NaAlSbH [#186] / DD-PBE0 / calculated band gap: 2.37 eV
LiHg2AlSe4 [#82], +3% biaxial strain in the (110) plane, other dimensions held / PBEsol (remark: doubtful) / mean electronic relative permittivity: 8.149 / long-wavelength refractive index (mean over directions): 2.855